Computed values

formula & system & method & remark & result \\
\hline
amorphous SiO2 with a surface OH density of 4.1 nm⁻² & C atom (in a molecule with no bond to the surface; bonded to H and 2 C; one of 5 alike) of intact adsorbed PhSH, adsorption density 0.69 nm⁻² & PBEsol ΔSCF on r²SCAN+rVV10 geometries & not checked against measurements; one small patch, and a learned potential made the glass; the surface is metastable, as it has a lower form & core-level C 1s binding-energy shift (relative to C bonded to H and 2 C in gaseous PhSH, a mean over 5 such atoms) -0.70 eV \\
amorphous HfO2 with 6.7 OH per nm² & C atom (in a molecule with no bond to the surface; bonded to 2 C; one of 2 alike) of intact adsorbed 3-hexyne, coverage 0.84 per nm² & r²SCAN ΔSCF on r²SCAN+rVV10 geometries & not checked against measurements; one small patch, and a learned potential made the glass & core-level C 1s binding-energy shift (relative to C bonded to 2 C in gaseous hexyne) -0.68 eV; initial-state part of the C 1s shift (relative to C bonded to 2 C in gaseous hexyne) 0.59 eV; final-state (screening) part of the C 1s shift (relative to C bonded to 2 C in gaseous hexyne) -1.27 eV \\